Calculated properties

Task: estimate the r2SCAN+rVV10 result for Ba2EuCl7 (space group #14).
Answer: stiffness coefficient c44 17.1 GPa, stiffness coefficient c55 16.2 GPa, stiffness coefficient c66 16.0 GPa, stiffness coefficient c15 0.3 GPa, stiffness coefficient c25 -0.9 GPa and stiffness coefficient c35 1.1 GPa

Q: What does r2SCAN give for Sc3HfCu4 (space group R-3m)?
A: The stiffness coefficient c11 is 173 GPa, the stiffness coefficient c12 is 76.7 GPa, the stiffness coefficient c13 is 69.1 GPa, the stiffness coefficient c33 is 180 GPa, the stiffness coefficient c44 is 42.5 GPa and the stiffness coefficient c14 is -8.6 GPa.

Q: What does r2SCAN+rVV10 give for CaZn2BiSb (space group #156)?
A: The stiffness coefficient c11 is 92.9 GPa, the stiffness coefficient c12 is 33.6 GPa, the stiffness coefficient c13 is 26.3 GPa, the stiffness coefficient c33 is 80.3 GPa, the stiffness coefficient c44 is 3.9 GPa and the stiffness coefficient c14 is -0.8 GPa.

Task: estimate the r2SCAN result for Pd13Se2 (space group P-1).
Answer: stiffness coefficient c11 213 GPa, stiffness coefficient c12 136 GPa, stiffness coefficient c13 134 GPa, stiffness coefficient c22 185 GPa, stiffness coefficient c23 129 GPa and stiffness coefficient c33 132 GPa

Q: What does r2SCAN give for YMg2Ni (space group Cmcm)?
A: The stiffness coefficient c11 is 82.6 GPa, the stiffness coefficient c12 is 53.6 GPa, the stiffness coefficient c13 is 54.3 GPa, the stiffness coefficient c22 is 94.4 GPa, the stiffness coefficient c23 is 33.4 GPa and the stiffness coefficient c33 is 90.0 GPa.

Q: What does r2SCAN give for Mg4Ga5 (space group #12)?
A: The stiffness coefficient c11 is 94.1 GPa, the stiffness coefficient c12 is 28.6 GPa, the stiffness coefficient c13 is 49.4 GPa, the stiffness coefficient c22 is 95.0 GPa, the stiffness coefficient c23 is 36.0 GPa and the stiffness coefficient c33 is 69.7 GPa.

Q: What does r2SCAN give for La12AlSi5 (space group #71)?
A: The stiffness coefficient c11 is 68.2 GPa, the stiffness coefficient c12 is 25.6 GPa, the stiffness coefficient c13 is 31.6 GPa, the stiffness coefficient c22 is 83.5 GPa, the stiffness coefficient c23 is 28.7 GPa and the stiffness coefficient c33 is 63.0 GPa.

Q: What does r2SCAN give for NaSrCoH6 (space group #216)?
A: The stiffness coefficient c11 is 81.9 GPa, the stiffness coefficient c12 is 22.7 GPa and the stiffness coefficient c44 is 26.3 GPa.

Q: What does r2SCAN give for BaIr2P2 (space group I4/mmm)?
A: The stiffness coefficient c11 is 245 GPa, the stiffness coefficient c12 is 109 GPa, the stiffness coefficient c13 is 54.0 GPa, the stiffness coefficient c33 is 133 GPa, the stiffness coefficient c44 is 31.6 GPa and the stiffness coefficient c66 is 123 GPa.

Task: estimate the r2SCAN result for Sc2AuGa3 (space group #25).
Answer: stiffness coefficient c11 120 GPa, stiffness coefficient c12 62.1 GPa, stiffness coefficient c13 60.2 GPa, stiffness coefficient c22 188 GPa, stiffness coefficient c23 84.3 GPa and stiffness coefficient c33 210 GPa

Q: What does r2SCAN+rVV10 give for Ge4SbTe5 (space group #71) (remark: elastically unstable)?
A: The stiffness coefficient c11 is 84.1 GPa, the stiffness coefficient c12 is 5.3 GPa, the stiffness coefficient c13 is 66.7 GPa, the stiffness coefficient c22 is 139 GPa, the stiffness coefficient c23 is 23.4 GPa and the stiffness coefficient c33 is 71.9 GPa.

Task: estimate the r2SCAN result for β-B6O.
Answer: stiffness coefficient c11 615 GPa, stiffness coefficient c12 75.5 GPa, stiffness coefficient c13 89.6 GPa, stiffness coefficient c22 467 GPa, stiffness coefficient c23 66.6 GPa and stiffness coefficient c33 593 GPa